| Compound | Space group | Theory | Result |
|---|---|---|---|
| Cs4NaCd3F12 | Im-3m | DFT (r2SCAN) | magnetic moment per atom 0.05 μ_B/atom |
| ScZr$_{3}$Ru$_{4}$ | R-3m, rhombohedral | DFT (r2SCAN) | reflectivity (450 nm) 47 %; reflectivity (550 nm) 48 %; reflectivity (633 nm) 54 %; reflectivity (650 nm) 55 % |
| YScPd$_{2}$Ga$_{2}$ | P-3m1, trigonal | DFT (r2SCAN) | maximum ρλ over the transport axes 15.0 ×10⁻¹⁶ Ω m² |
| lead hexafluorozirconate | Fm-3m, cubic | r2SCAN shifted to the HSE06 gap + SOC | direct absorption onset at α = 10 μm⁻¹ 6.47 eV; direct absorption coefficient at 589 nm 0.00 per μm; ideal solar cell efficiency for a 0.5 μm thick absorber with direct absorption only 0.0 % |
| Zr$_{2}$NbTe$_{4}$ | C2/m, monoclinic | r2SCAN+rVV10 | per-atom electron population of the occupied Te(5p) states 4.3; barycentre of the filled part of the Te 5p band referenced to the Fermi energy -3.62 eV |
| PdPBr$_{3}$ | C2/m, monoclinic | r2SCAN+rVV10 | calculated direct gap E$_{g}$^dir 1.57 eV |
| Ca$_{3}$Rh$_{2}$Sn$_{7}$ | Cmmm, orthorhombic | DFT (r2SCAN) | reflection dip wavelength λ$_{dip}$ 520 nm; reflectance at the dip minimum 47 % |
| LaYPd$_{2}$Ga$_{2}$ | P-3m1, trigonal | DFT (r2SCAN) | average Bader volume per La atom 23.0 Å3; average Bader volume per Y atom 15.0 Å3; average Bader volume per Pd atom 25.0 Å3; average Bader volume per Ga atom 20.0 Å3 |
| KMnSbI$_{6}$ | P312, trigonal | hybrid DFT (HSE06) | magnitude of the largest Mn magnetic moment within atomic spheres 4.62 μ_B |
| La$_{4}$Sn$_{5}$Ge$_{2}$ | P2/m, monoclinic | DFT (r2SCAN) | La 5d projected DOS at the Fermi level (states/eV per La atom) 0.42; La 4f projected DOS at the Fermi level (states/eV per La atom) 0.096; Sn 5s projected DOS at the Fermi level (states/eV per Sn atom) 0.052; Sn 5p projected DOS at the Fermi level (states/eV per Sn atom) 0.26; Ge 4s projected DOS at the Fermi level (states/eV per Ge atom) 0.065; Ge 4p projected DOS at the Fermi level (states/eV per Ge atom) 0.18 |
| magnesium selenate | I-4, tetragonal | DFT (r2SCAN) | distance to the convex hull 74 meV per atom; atomization energy per atom 4.09 eV per atom; ρ 2.50 g/cm3 |
| Zr5TaSi4 | P4/m | DFT (r2SCAN) | ε$_{2}$^inter(0.5 eV) 45; ε$_{2}$^inter(0.75 eV) 31; ε$_{2}$^inter(1 eV) 26; ε$_{2}$^inter(1.25 eV) 23; ε$_{2}$^inter(1.5 eV) 23; ε$_{2}$^inter(2 eV) 18 |
| CsSc(HPO4)2 | P21/c | DFT (r2SCAN) | distance to the convex hull 0.0 meV per atom; atomization energy per atom 5.27 eV per atom; ρ 3.39 g/cm3 |
| La2PtSi | P21/m | DFT (r2SCAN) | calculated bandgap energy 0.00 eV |
| CsPb$_{2}$MnCl$_{8}$ | P-1, triclinic | r2SCAN+U+rVV10 | Néel temperature 4.2 K; MFA critical temperature T$_{c}$ 17 K; paramagnetic Curie temperature θ$_{p}$ -17 K; magnon band width 2.2 meV; spin-wave velocity along the fastest direction 2.1 km/s |
| Bi$_{2}$NiGeO$_{6}$ | R3, rhombohedral | hybrid DFT (HSE06) | magnitude of the largest Ni magnetic moment within atomic spheres 1.71 μ_B |